According to r²SCAN+rVV10, C10H12S4 [P-1] has a vibrational free energy (50 K) of 202 meV/atom, a vibrational free energy (100 K) of 201 meV/atom, a vibrational free energy (200 K) of 194 meV/atom, a vibrational free energy (298 K) of 184 meV/atom, a vibrational free energy (600 K) of 131 meV/atom and a vibrational free energy (1000 K) of 23 meV/atom.
At the r²SCAN + spin-orbit coupling level, negative charge carriers (e⁻) in Rb1 S2 Sb1 [P-1] shows a highest power factor over relaxation time (300 K) of 18 ×10¹⁰ W/(m K² s), a highest power factor over relaxation time (600 K) of 36 ×10¹⁰ W/(m K² s) and a highest power factor over relaxation time (900 K) of 48 ×10¹⁰ W/(m K² s).
According to r²SCAN+rVV10, Ba2 Ca2 O1 P2 [I4/mmm] (T = 300 K) has a median free path (heat carriers) of 60 nm, a median speed (heat carriers) of 2.6 km/s and a median lifetime (heat carriers) of 22 ps.
According to r2SCAN meta-GGA, Sc3CuO [Cmcm] has a rms displacement along one axis at 298 K (Sc) of 0.078 Å, a rms displacement along one axis at 298 K (Cu) of 0.095 Å and a rms displacement along one axis at 298 K (O) of 0.080 Å.
According to r²SCAN+U, Mn4 O9 Ta2 [P-3c1] has a rms displacement along one axis at 0 K (Mn) of 0.044 Å, a rms displacement along one axis at 0 K (Ta) of 0.028 Å and a rms displacement along one axis at 0 K (O) of 0.056 Å.
According to r²SCAN and HSE06, Mg2 Mn1 N2 [C2/m] has an electronic permittivity of 11.8, an ionic permittivity of 8.90, a refractive index of 3.43, a birefringence of 1.172, a reflectance below the gap of 0.301 and an electronic polarisability of 11.1 Å³ per formula unit.
According to r²SCAN and r²SCAN+rVV10, Zn3Te2Se [Cc] (remark: signs depend on the cell's orientation) has an electrons' part of the Pockels coefficient (r33) of 3.49 pm/V, an electrons' part of the Pockels coefficient (r21) of 2.45 pm/V, an electrons' part of the Pockels coefficient (r62) of 2.44 pm/V, an electrons' part of the Pockels coefficient (r11) of -2.42 pm/V, an electrons' part of the Pockels coefficient (r42) of -1.73 pm/V and an electrons' part of the Pockels coefficient (r51) of -1.71 pm/V.
According to r2SCAN meta-GGA, orthorhombic cadmium diphosphide has a Frohlich mass (hole) of 0.62 m_e and a Frohlich mass (electron) of 0.53 m_e.
At the r²SCAN+U level, CoWO3F2 [Cmcm] (at 300 K) shows a cubic forces at classical thermal displacements percent of harmonic of 14, a four phonon percent of heat carrying phonons scattering of 18 and a tunnelling percent of conductivity of 23.
According to HSE06 hybrid DFT, Nd1 Rb1 Te2 [R-3m] has a undoped Seebeck coefficient (900 K) of -157 μV/K.
According to r2SCAN meta-GGA, Hf3O3N2 [Cmcm] (at 300 K) has a frequency below which heat is carried in 100 nm grains (50%) of 88 cm-1 and a frequency below which heat is carried in 100 nm grains (90%) of 221 cm-1.
At the r2SCAN meta-GGA level, Nb2CTeSe [P3m1] shows a plasma energy of 1.9 eV, a root mean square Fermi speed of 0.37 ×10⁶ m/s, a coupling weighted logarithmic mean phonon energy of 20 meV, a coupling weighted root mean square phonon energy of 25 meV, a lambda times mean square phonon energy of 190 meV² and a phonon energy below which half of lambda lies of 18 meV.